First-principles data

Compound; System; Method; Remark; Zr 3d5/2 core-electron binding energy (CEBE) from the adsorbate-free substrate's vacuum level on a scale anchored to one measured line [eV]
OH-terminated m-ZrO2(-111) (4.5 bridging OH nm⁻²); "surface Zr atom (bonded to 6 O, and to O of the adsorbate; 1.7 Å below the adsorbate-free surface's top heavy atom) beside reacted CF3COOH (split into C2F3O2 (on Zr) and H (on O)), surface concentration Γ = 0.75 nm⁻²"; PBEsol ΔSCF on r²SCAN+rVV10 geometries; "its lab check passed, but had no case like this; its calibration, in a metal, may not carry over; other products may be lower; less sure for a transition metal in a compound"; 185.98